Computed values

formula  space group  case  method  remark  result
clean (-111)-oriented monoclinic ZrO2 surface  -  C atom (in C4H9O; bonded to O and 3 C) of reacted tBuOH (split into C4H9O (on Zr) and H (on O)), coverage 0.75 per nm²  HSE06 ΔSCF on r2SCAN+rVV10 geometries  not checked against measurements; other products may be lower  core-level C 1s binding-energy shift (relative to C bonded to O and 3 C in gaseous tBuOH) -0.89 eV
bare Cu2O(111)  -  C atom (in CH3; bonded to 3 H, and to O of the surface) of reacted AlMe2(OiPr) (split into C4H10AlO (on Cu and O) and CH3 (on O)), coverage 0.81 per nm²  r2SCAN ΔSCF on r2SCAN+rVV10 geometries  not checked against measurements; another termination may be more stable; the surface is metastable, as it has a lower form; includes a rearrangement of the slab; other products may be lower; less sure, as electrons probably drifted into a level that the hole pulls down  C 1s core-electron binding energy shift (ΔCEBE) relative to C attached to 3 H and Al in an isolated (CH3)2AlOCH(CH3)2 molecule 1.84 eV; final-state contribution to the C 1s core-level binding-energy shift relative to C bonded to 3 H and Al in gas-phase AlMe2(OiPr) -1.12 eV
ordered Hf0.5Zr0.5O2  Pc  C-for-O substitution neighboring a La-for-Zr substitution, polar orthorhombic phase, Hf and Zr in alternate (001) planes, charge -1, on the O site with 2 Hf at 2.13 to 2.25 Å and 2 Zr at 2.13 to 2.26 Å, atom: C with 1 O at 1.57 Å, 2 Hf at 2.12 to 2.36 Å, 1 Zr at 2.13 Å and 1 La at 2.47 Å, part of the defect  PBEsol ΔSCF on r2SCAN geometries  such values missed their lab check  C 1s core-level binding energy shift relative to substitutional C on the O site in charge state -2 2.47 eV
dehydrated a-SiO2 (strained, exposed Si sites, 1.4 free OH nm⁻²)  -  C atom (bonded to 3 H and C; one of 3 alike) of intact adsorbed (3-aminopropyl)triethoxysilane, coverage 0.69 per nm²  HSE06 ΔSCF on r2SCAN+rVV10 geometries  not checked against measurements; one small patch, and a learned potential made the glass; the surface is metastable, as it has a lower form  core-level C 1s binding-energy shift (relative to C bonded to 3 H and C in gaseous APTES) 0.65 eV